{"formula": "ordered SnS1.5Se0.5", "sg": "P3m1", "xc": "r2SCAN+D3(BJ)", "hole eff. mass (directional harmonic avg.) [m0]": 0.573}
{"formula": "ordered Zr0.25Ti0.75O2", "sg": "P-4m2", "xc": "rSCAN", "hole eff. mass (directional harmonic avg.) [m0]": 2.207}
{"formula": "Si5GeN8", "sg": "Pm", "case": "+1% biaxial strain in the (001) plane", "xc": "PBE+D3", "hole eff. mass (directional harmonic avg.) [m0]": 1.035}
{"formula": "lanthanum aluminum oxide (La5AlO9)", "sg": "R3", "xc": "PBEsol", "hole eff. mass (directional harmonic avg.) [m0]": 4.828}
{"formula": "Ca2AsF", "sg": "P-3m1", "xc": "GLLB-SC", "remark": "doubtful", "hole eff. mass (directional harmonic avg.) [m0]": 0.581}
{"formula": "β-silicon nitride", "sg": "P6_3/m", "case": "-1.5% uniaxial strain along [0001], other dimensions held", "xc": "PBEsol", "hole eff. mass (directional harmonic avg.) [m0]": 1.042, "total energy per atom referenced to zero strain [meV per atom]": 4.417, "σ (uniaxial, tension positive) [GPa]": -8.264}
{"formula": "ordered Hf0.25Ti0.75O2", "sg": "Pmmm", "xc": "LAK", "hole eff. mass (directional harmonic avg.) [m0]": 2.175}
{"formula": "ordered Sn0.625Ge0.375O", "sg": "Imm2", "xc": "r2SCAN", "hole eff. mass (directional harmonic avg.) [m0]": 1.652}
{"formula": "6H-SiC", "sg": "P63mc", "lab value": "hole mass 1 m_e (6H)", "xc": "WC", "hole eff. mass (directional harmonic avg.) [m0]": 0.644}
{"formula": "InGaAl2P4", "sg": "R3m", "case": "+0.75% uniaxial strain along [0001]", "xc": "PBEsol", "hole eff. mass (directional harmonic avg.) [m0]": 0.343, "total energy per atom referenced to zero strain [meV per atom]": 0.501, "σ (uniaxial, tension positive) [GPa]": 1.042}
{"formula": "titanium orthosilicate", "sg": "C2", "case": "+2% biaxial strain in the (001) plane", "xc": "PBEsol", "remark": "doubtful", "hole eff. mass (directional harmonic avg.) [m0]": 1.843}
{"formula": "ordered Ge0.5Si0.5O2", "sg": "P6_3", "case": "at 3 GPa", "xc": "r2SCAN", "hole eff. mass (directional harmonic avg.) [m0]": 2.041}
{"formula": "ordered Na0.5Li0.5S", "sg": "P6_3/mmc", "xc": "rSCAN", "hole eff. mass (directional harmonic avg.) [m0]": 0.965}
{"formula": "HfSiC2", "sg": "P63mc", "case": "+1.6% biaxial strain in the (0001) plane", "xc": "mBJ", "remark": "doubtful", "hole eff. mass (directional harmonic avg.) [m0]": 1.624}
{"formula": "tetragonal potassium hexachlorostannate", "sg": "P4/mnc", "case": "-1.5% uniaxial strain along [001]", "xc": "r2SCAN", "remark": "doubtful", "hole eff. mass (directional harmonic avg.) [m0]": 1.529}
{"formula": "Zn3P2O8", "sg": "C2/c", "case": "+1.2% uniaxial strain along [001]", "xc": "PBE", "remark": "doubtful", "hole eff. mass (directional harmonic avg.) [m0]": 3.402}